Computed values

| Compound | Space group | Case | measured | Theory | Remark | Result |
|---|---|---|---|---|---|---|
| YLuAl2O6 | #164 | - | - | PBE | - | elastic Debye temperature 562.5 K |
| PbFe2SnO6 | R3 | +4.5% shear strain between [1-100] and [11-20] | - | PBEsol | - | largest spin moment on one atom 3.736 μB |
| CrNbCSi | R3m | +1% biaxial strain in the (0001) plane | - | PBEsol | - | net magnetic moment 0.12 μB/atom |
| BiAlPAs | #9 | - | - | PBEsol | - | density 5.869 g/cm³; mean distance to the nearest neighbour 2.470 Å; lattice constant a 8.004 Å; lattice constant b 10.14 Å; lattice constant c 6.214 Å; β of the conventional cell 129.9 ° |
| ScFeCl6 | - | atomically thin sheet, +1% in-plane biaxial strain | - | PW91 | doubtful | hole mass (harmonic mean over directions) 4.332 m_e |
| CdZnW2O8 | #3 | uniaxial strain ε = -1.2% along [100] | - | PBEsol | doubtful | hole mass (harmonic mean over directions) 1.055 m_e |
| Co2WCrO8 | #3 | - | - | SevenNet-l3i5 (machine-learned potential) | - | shear modulus (Hill average) 73.93 GPa; Young's modulus (Hill average) 198.7 GPa; Poisson's ratio (Hill average) 0.344; longitudinal speed of sound in a polycrystal 6.776 km/s; transverse speed of sound in a polycrystal 3.305 km/s; elastic Debye temperature 515.7 K |
| manganese metal (Mn) | #229 | - | Mn (α, complex cubic, I-43m): Poisson's ratio = 0.24; Mn (γ): ordered moment = 2.4 μB (for Mn, antiferromagnetic) | PW91 | not the ground state | elastic constant C12 241.8 GPa; elastic constant C44 130.2 GPa; largest spin moment on one atom 0.860 μB; Poisson's ratio (Hill average) 0.406 |
| cubic potassium trifluorozincate | - | uniaxial strain ε = +1% along [001] | - | GW (G₀W₀@PBE) | - | computed smallest direct gap 8.851 eV |
| ZnHgSeTe | #25 | biaxial ε∥ = -0.5%, (100) plane | - | SevenNet-0 (machine-learned potential) | - | volume 29.9 Å³/atom |
| calcium-ferrite-type CaCo2O4 | - | uniaxial strain ε = +0.5% along [100] | - | r2SCAN | - | mean electron effective mass 1.89 m_e |
| CaAgGaSb2 | P3m1 | -0.5% biaxial strain in the (10-10) plane | - | PBEsol | - | density of states within about 0.2 eV of the Fermi level 0.287 states/eV per atom; energy relative to the unstrained cell 0.183 meV/atom; mean in-plane stress, positive in tension -0.225 GPa |
| Li2TaNbO6 | C2 | +2% biaxial strain in the (100) plane | - | r2SCAN | - | energy relative to the unstrained cell 3.577 meV/atom; mean in-plane stress, positive in tension 2.826 GPa |
| LaPd2Ge2 | #139 | uniaxial strain ε = -3% along [001] | - | SevenNet-l3i5 (machine-learned potential) | - | energy relative to the unstrained cell 2.929 meV/atom; uniaxial stress, positive in tension -1.552 GPa |
| GeBiSbS4 | #119 | - | - | LDA | without LO-TO splitting | highest zone-center phonon frequency 231 cm-1 |
| CoNiGeSi | #26 | biaxial ε∥ = -2.25%, (100) plane | - | PET-OMAD-S (machine-learned potential) | - | volume 12.2 Å³/atom |
| NaLaRu2O6 | #225 | - | - | SevenNet-l3i5 (machine-learned potential) | - | formation energy -1.60 eV/atom |
| TiTaRu2 | #10 | - | - | PET-OMat-S (machine-learned potential) | - | lowest optical phonon at the zone centre (negative if imaginary) 53.82 cm⁻¹ |
| gamma-titanium monoaluminide | #123 | - | - | EAM (force field) | - | lowest optical phonon at the zone centre (negative if imaginary) 161.2 cm⁻¹ |
| HfMo2N3 | P-6m2 | -2.4% biaxial strain in the (0001) plane | - | PET-MAD-S 1.6 (machine-learned potential) | - | energy relative to the unstrained cell 18.54 meV/atom; mean in-plane stress, positive in tension -12.25 GPa |
| LuSH | #129 | - | - | r2SCAN+rVV10 | - | volume 14.3 Å³/atom |
| InLiH2F2 | #160 | 6 GPa | - | PBEsol | - | volume 9.9 Å³/atom |
| germanium monophosphide (GeP) | - | atomically thin sheet, -1.2% in-plane biaxial strain | - | PW91 | - | computed smallest direct gap 1.796 eV |
| anatase hafnium dioxide | - | - | - | LDA | - | energy relative to the fluorite structure 37.48 meV/atom |
| TiWO2 | P-6 | - | - | r2SCAN+rVV10 | doubtful: it includes the strain energy of another functional's geometry | formation energy -1.60 eV/atom |
| TiMo2SnSe8 | C2/m | -1% uniaxial strain along [001] | - | PBEsol | - | density of states within about 0.4 eV of the Fermi level 0.494 states/eV per atom; energy relative to the unstrained cell 0.322 meV/atom; uniaxial stress, positive in tension -0.484 GPa |
| SrCaPI | Pmm2 | at 3 GPa | - | PBE | - | computed band gap 0.87 eV |
| Pb4GeSeTe4 | R3m | -0.8% biaxial strain in the (0001) plane | - | MACE-MPA-0 (machine-learned potential) | - | volume 32.6 Å³/atom |
| δ-WN | P-6m2 | - | - | SevenNet-0 (machine-learned potential) | without LO-TO splitting | highest zone-center phonon frequency 309 cm-1 |
| Cr3MnAs4 | #10 | - | - | PBEsol | - | net magnetic moment 1.16 μB/atom |
| Ge4NH4Cl | - | atomically thin sheet | - | PBE | - | computed smallest direct gap 1.387 eV |
| Ni4GeSi3 | #146 | biaxial ε∥ = -3%, (0001) plane | - | AM05 | - | density of states within about 0.2 eV of the Fermi level 0.447 states/eV per atom |